First-principles data

| compound | space group | system | method | remark | result | expt. |
|---|---|---|---|---|---|---|
| rhombohedral diarsenic tritelluride | - | - | HSE06+D3 | - | computed VBM–CBM gap 0.28 eV | As2Te3 (amorphous): optical gap 0.82 eV (298 K, Tauc gap) |
| Ca2Ir2Al | C2/c | neutral Ca vacancy | r²SCAN | - | M_tot(with vacancy) − M_tot(pristine) 0.00 μB | - |
| scheelite-type potassium metaperiodate | - | - | r²SCAN | - | modulus of rigidity 14 GPa; modulus of elasticity 36 GPa | - |
| Ba2MgP2(001) slab | Cmc21, no. 36 | - | r2SCAN+rVV10 | may be polar | surface energy per unit area 0.83 J/m^2 | - |